DFT results

We ran DFT-r2SCAN on the 193Ir Mössbauer effect in BaCoIrGe2 (space group I-4m2) and found that its electric quadrupole splitting at the iridium nucleus is 1.60 mm/s, its main component V_zz of the EFG tensor at Ir is 10.3 ×10²¹ V/m² and its Ir quadrupolar asymmetry parameter η_Q is 0.09.
We ran r²SCAN+rVV10 on a PbTiO3(110) [Pm-3m]/La2O3(110) [Ia-3] junction and found that its interface dipole is 1.47 eV.
When NaMnIBr2 (space group P2_1/m) is calculated with r²SCAN+U+rVV10, the average electron effective mass is 1.80 mₑ.
We ran DFT-r2SCAN on amorphous NbO1.52N0.65 in contact with single-layer MoTe2 (remark: a learned potential made the glass; this method failed its lab check) and found that its density ρ of the insulating film is 4.310 g/cc and its optical permittivity of the dielectric is 5.610.
We ran r²SCAN + spin-orbit coupling on CrRh2Ir5 (space group I4/mmm) and found that its Rh orbital moment for magnetization along the c axis is 0.010 μ_B and its orbital contribution to the Rh magnetic moment with spins oriented along the a axis is 0.008 μ_B.
When SiO2 (silicon dioxide) (space group I-42d) (300 K) is calculated with DFT-r2SCAN, the phonon frequency below which 50% of the heat is carried is 115 cm-1 and the phonon frequency below which 90% of the heat is carried is 310 cm-1.
We ran r²SCAN + spin-orbit coupling on holes in MgS (magnesium sulphide) (space group P6_3mc) and found that its Seebeck coefficient at room temperature and a carrier concentration of 1e+18 cm⁻³ is 640 μV/K, its Seebeck coefficient at room temperature and a carrier concentration of 1e+19 cm⁻³ is 443 μV/K, its Seebeck coefficient at room temperature and a carrier concentration of 1e+20 cm⁻³ is 257 μV/K and its Seebeck coefficient at room temperature and a carrier concentration of 1e+21 cm⁻³ is 123 μV/K.
When Zn3Y in contact with amorphous SiO2 is calculated with DFT-r2SCAN (remark: a learned potential made the glass), the work of adhesion W_ad for rigid separation is 1.434 J/m2.
We ran r²SCAN + spin-orbit coupling on LaNb7O12 (space group P2_1/c) (remark: The undoped crystal's own electrons and holes change the coefficient by 10 μV/K or more up to 10¹⁹ per cm³ at 600 K and up to 10²⁰ at 900 K, and the second set's often at heavier doping and lower temperature too. Those values hang on the gap, and on giving electrons and holes the same relaxation time. r2SCAN usually makes a gap too narrow) and found that its intrinsic thermopower along the most conductive direction at room temperature is 22 μV/K, its intrinsic thermopower along the most conductive direction at 600 K is 84 μV/K, its intrinsic thermopower along the most conductive direction at 900 K is 64 μV/K, its 600 K undoped thermopower along the axis of second-highest σ is 53 μV/K and its 900 K undoped thermopower along the axis of second-highest σ is 16 μV/K.
We ran r²SCAN + spin-orbit coupling on CaMn2Al9 (space group P6/mmm) and found that its Mn orbital moment for magnetization along the c axis is 0.013 μ_B and its Mn orbital moment for magnetization along [120] is 0.021 μ_B.
When CaMnB4 (space group Cmmm) is calculated with r²SCAN + spin-orbit coupling, the magnetocrystalline anisotropy constant is 0.032 MJ/m³ and the E_MAE is 0.012 meV per magnetic atom.
When Cs3Pb2CuCl9 (space group P-3m1) is calculated with DFT-HSE06, the computed bandgap is 1.21 eV.